First-principles data

Q: What does r²SCAN give for the (110) surface plane of AuPdLaCa in F-43m (t_film = 7.6 Å)?
A: The average nearest-neighbor distance ⟨d_NN⟩ is 3.028 angstrom, the z_max − z_min of the slab's atomic positions is 5.264 angstrom and the closest atom–atom distance is 2.898 angstrom.

Task: estimate the r²SCAN result for a neutral vacant tin site (Va_Sn) in SnCoK2O4 in I-4 (32-atom supercell, elemental reference states) (remark: doubtful: two programs disagree under PBEsol).
Answer: formation enthalpy 3.94 eV

Q: What does SevenNet-0 (machine-learned potential) give for the (100) surface of PbSn4SeTe4 in I4/mmm (8.8 Å film)?
A: The surface energy per unit area is 0.18 J/m^2.

Task: estimate the GGA-PBEsol result for a neutral vacant carbon site (Va_C) (next to 6 Zr) in Zr3Hf3C2N4 in P3m1 (36-atom supercell, elemental reference states).
Answer: formation enthalpy 1.48 eV